When Na on Zn's site next to a vacancy of O in wurtzite ZnO (space group P63mc) (charge 0, spin 1/2, about Cs symmetry) is calculated with DD-PBE0 on HSE06 geometries (remark: this charge is never the stable one), the combined contribution of all sodium atoms to the net spin magnetisation is 0.09 electrons, the combined contribution of all oxygen atoms to the net spin magnetisation is 0.33 electrons and the combined contribution of all zinc atoms to the net spin magnetisation is 0.58 electrons.
We ran PBEsol on HSE06 geometries on a defect pair of an interstitial Na atom and S replacing O in alpha-quartz silica (q = 0, S = 1/2, approximately C1 symmetry) and found that its combined contribution of all sodium atoms to the net spin magnetisation is 0.00 electrons, its combined contribution of all oxygen atoms to the net spin magnetisation is 0.36 electrons, its combined contribution of all sulfur atoms to the net spin magnetisation is 0.03 electrons and its combined contribution of all silicon atoms to the net spin magnetisation is 0.60 electrons.